DFT results

According to r2SCAN+U, Li₅Fe₂(CO₃)₂(PO₄)₂ [No. 1] has a nearest neighbours (C–O) of 1.25 Å, a nearest neighbours (P–O) of 1.52 Å, a nearest neighbours (Li–O) of 1.90 Å and a nearest neighbours (Fe–O) of 1.97 Å.
At the r2SCAN+rVV10 level, EuTh₄As₅ [No. 12] shows a nearest neighbours (Th–As) of 2.98 Å and a nearest neighbours (Eu–As) of 3.02 Å.
According to r2SCAN meta-GGA, Mg₂RhIr₅B₂ [No. 127] has a nearest neighbours (Ir–B) of 2.13 Å, a nearest neighbours (Rh–Ir) of 2.65 Å and a nearest neighbours (Mg–B) of 2.68 Å.
According to r2SCAN+rVV10, C7H14N4OS [P-1] has a nearest neighbours (H–O) of 0.99 Å, a nearest neighbours (H–N) of 1.01 Å, a nearest neighbours (C–H) of 1.09 Å, a nearest neighbours (C–N) of 1.29 Å and a nearest neighbours (C–S) of 1.68 Å.
According to r2SCAN+rVV10, C12H11N3O5 [P21] has a nearest neighbours (H–N) of 1.01 Å, a nearest neighbours (C–H) of 1.08 Å, a nearest neighbours (H–O) of 1.09 Å, a nearest neighbours (O–N) of 1.24 Å, a nearest neighbours (C–O) of 1.25 Å and a nearest neighbours (C–N) of 1.34 Å.
At the r2SCAN meta-GGA level, ScCuZnAl [No. 216] shows a nearest neighbours (Cu–Al) of 2.71 Å and a nearest neighbours (Sc–Zn) of 2.71 Å.
At the r2SCAN meta-GGA level, Ba6AgAu2 [Pnnm] shows a nearest neighbours (Ba–Au) of 3.29 Å and a nearest neighbours (Ba–Ag) of 3.33 Å.
According to r2SCAN meta-GGA, Sc₂Ir₅GaB₂ [No. 127] has a nearest neighbours (Ir–B) of 2.19 Å, a nearest neighbours (Ir–Ga) of 2.62 Å and a nearest neighbours (Sc–B) of 2.64 Å.